First-principles data

Au5Ag2In3 in C2/c by r2SCAN+SOC (remark: doubtful: it includes the strain energy of another functional's geometry) → formation energy -0.1 eV/atom
In₂Ga₂AsSb₃ in Amm2, No. 38 by HSE06 hybrid DFT → formation energy -0.2 eV/atom
V₄Mo₂MnFe in Pmm2, No. 25 by DFT (PBEsol) → formation energy -0.2 eV/atom
Sc₂Si₃Ge₃ in C2/m, No. 12 by BEEF-vdW (remark: doubtful: it includes the strain energy of another functional's geometry) → formation energy -0.3 eV/atom
TaNbAgS₄ in P3m1, No. 156 by MS-PBEl (remark: doubtful: it includes the strain energy of another functional's geometry) → formation energy -0.8 eV/atom
PbSnS₂ in P2₁/c, No. 14 by r2SCAN+rVV10 → formation energy -0.7 eV/atom
Ti4VGe3 in I4/mcm by r2SCAN meta-GGA → formation energy -0.7 eV/atom
La₂Ni₃PdAu₃ in Cm, No. 8 by r2SCAN meta-GGA → formation energy -0.5 eV/atom
Zr₆MoAg in C2/m, No. 12 by BEEF-vdW (remark: doubtful: it includes the strain energy of another functional's geometry) → formation energy 0.0 eV/atom
Sc3In2AlN6 in P2/m by DFT (PBEsol) → formation energy -1.1 eV/atom
YSc2In2N5 in R3m by r2SCAN meta-GGA → formation energy -1.2 eV/atom
MgAuCu2 in I4/mmm by DFT (PBEsol) → formation energy -0.2 eV/atom
BaCuCrTe₃ in P2₁/m, No. 11 by optB88-vdW (remark: doubtful: it includes the strain energy of another functional's geometry) → formation energy -0.7 eV/atom
Cs₃As in P6₃cm, No. 185 by r2SCAN+rVV10 → formation energy -0.5 eV/atom
SrLa₂Ag in P4mm, No. 99 by PET-OMAD-S (machine-learned potential) (remark: doubtful: it relaxed to a cell whose proportions differ from the given one's by over 8%) → formation energy -0.1 eV/atom
La₄GeSb in P2₁/m, No. 11 by HSE06 hybrid DFT (remark: doubtful: it includes the strain energy of another functional's geometry) → formation energy -0.8 eV/atom
V3Al2C in P4132 by revTPSS (remark: doubtful: it includes the strain energy of another functional's geometry) → formation energy -0.5 eV/atom
CoGe₂ in C2/m, No. 12 by HSE06 hybrid DFT (remark: doubtful: it includes the strain energy of another functional's geometry) → formation energy 0.1 eV/atom
Li₂BaSiTe₄ in I-42m, No. 121 by DFT (PBEsol) → formation energy -0.9 eV/atom
BaO in P42/mnm by MACE-MPA-0 (machine-learned potential) → formation energy -2.6 eV/atom [experimental value: BaO (NaCl type, Fm-3m): formation enthalpy -553.5 kJ/mol (298 K)]
NbFeSe₂ in P2₁/c, No. 14, isolated sheet, 1 ML by r2SCAN+D3(BJ) → formation energy -0.5 eV/atom
InGa₂Sb₃ in C222₁, No. 20 by HSE06 hybrid DFT (remark: doubtful: it includes the strain energy of another functional's geometry) → formation energy 0.0 eV/atom
La2CoSi2 in C2/m by r2SCAN meta-GGA → formation energy -0.6 eV/atom
Al₅InGa₂Sb₄As₄ in P1, No. 1 by HSE06 hybrid DFT → formation energy -0.2 eV/atom